{"compound": "La2Rh3AlSi4", "space_group": "P-4m2", "method": "DFT (r2SCAN)", "states at the Fermi level [per eV per atom]": 0.50}
{"compound": "Ba2Mg9Al3", "space_group": "C2/c, #15", "method": "DFT (r2SCAN)", "states at the Fermi level per eV per atom of its element (Ba 5d)": 0.72, "states at the Fermi level per eV per atom of its element (Al 3p)": 0.35}